DFT results

NaLiCdTe2 in P3m1
functional: r²SCAN+rVV10 shifted to the HSE06 gap
refractive index at long wavelengths: 2.47
electronic permittivity: 6.09
refractive index at 589 nm: 2.74
birefringence at long wavelengths: 0.041
birefringence at 589 nm: 0.056
onset of direct absorption at 1 per μm: 1.94 eV

K2FeF6 in C2/m
functional: r²SCAN+U shifted to the HSE06 gap
refractive index at long wavelengths: 1.63
electronic permittivity: 2.64
refractive index at 589 nm: 1.75
birefringence at long wavelengths: 0.124
birefringence at 589 nm: 0.278
onset of direct absorption at 1 per μm: 2.26 eV

Rb3Sm2ErTe6 in C2/m
functional: r²SCAN+rVV10 shifted to the HSE06 gap
refractive index at long wavelengths: 2.48
electronic permittivity: 6.14
refractive index at 589 nm: 2.78
birefringence at long wavelengths: 0.161
birefringence at 589 nm: 0.296
onset of direct absorption at 1 per μm: 2.79 eV

Ba1 Ce1 Cl8 Cu2 in P-3
functional: r²SCAN+rVV10 shifted to the HSE06 gap
refractive index at long wavelengths: 2.33
electronic permittivity: 5.44
refractive index at 589 nm: 2.22
birefringence at long wavelengths: 0.104
birefringence at 589 nm: 1.196
onset of direct absorption at 1 per μm: 1.59 eV

Fr1 Pr1 Te2 in R-3m
functional: r²SCAN+rVV10 shifted to the HSE06 gap
refractive index at long wavelengths: 2.48
electronic permittivity: 6.17
refractive index at 589 nm: 2.82
birefringence at long wavelengths: 0.101
birefringence at 589 nm: 0.193
onset of direct absorption at 1 per μm: 2.58 eV

Co2 Ni1 O6 in Cmce
functional: r²SCAN+U+rVV10 shifted to the HSE06 gap
refractive index at long wavelengths: 2.90
electronic permittivity: 8.40
refractive index at 589 nm: 3.31
birefringence at long wavelengths: 0.721
birefringence at 589 nm: 0.928
onset of direct absorption at 1 per μm: 2.47 eV

Fr2 O7 Ra1 U2 in I4/mmm
functional: r²SCAN+U shifted to the HSE06 gap
refractive index at long wavelengths: 1.97
electronic permittivity: 3.87
refractive index at 589 nm: 2.01
birefringence at long wavelengths: 0.051
birefringence at 589 nm: 0.051
Abbe number: 34

Rb2PdP2 in Cmcm
functional: r²SCAN+rVV10 shifted to the HSE06 gap
refractive index at long wavelengths: 2.64
electronic permittivity: 6.97
refractive index at 589 nm: 3.40
birefringence at long wavelengths: 0.465
birefringence at 589 nm: 1.228
onset of direct absorption at 1 per μm: 2.35 eV

K3GaO3 in C2/m
functional: r²SCAN shifted to the HSE06 gap
refractive index at long wavelengths: 1.66
electronic permittivity: 2.74
refractive index at 589 nm: 1.68
birefringence at long wavelengths: 0.040
birefringence at 589 nm: 0.043
Abbe number: 35

nickel dioxide (NiO$_{2}$) in P6$_{3}$/mmc
functional: r²SCAN+U+rVV10 shifted to the HSE06 gap
refractive index at long wavelengths: 2.81
electronic permittivity: 7.91
refractive index at 589 nm: 3.16
birefringence at long wavelengths: 0.681
birefringence at 589 nm: 0.871
Abbe number: 6.0

Br6 Pb1 Tl1 Y1 in P-31c
functional: r²SCAN shifted to the HSE06 gap+SOC
refractive index at long wavelengths: 2.02
electronic permittivity: 4.10
refractive index at 589 nm: 2.12
birefringence at long wavelengths: 0.054
birefringence at 589 nm: 0.065
Abbe number: 14

As1 Cu1 O2 in P-1
functional: r²SCAN+rVV10 shifted to the HSE06 gap
refractive index at long wavelengths: 2.26
electronic permittivity: 5.11
refractive index at 589 nm: 2.38
birefringence at long wavelengths: 0.329
birefringence at 589 nm: 0.420
onset of direct absorption at 1 per μm: 3.20 eV